Calculated properties

[LAK on r²SCAN geometries] amorphous phase of InGaZnO4 (270 K/ps quench), In atom (bonded to 6 O; 2.83 Å from the defect) at interstitial H (charge +1; as a hydroxyl; nearest metals Zn at 2.4 Å, In at 2.6 Å, Ga at 2.6 Å, In at 2.8 Å and In at 2.9 Å) (remark: such values missed their lab check, which had only other elements; a learned potential made the glass): C_Q(¹¹⁵In) = 386 MHz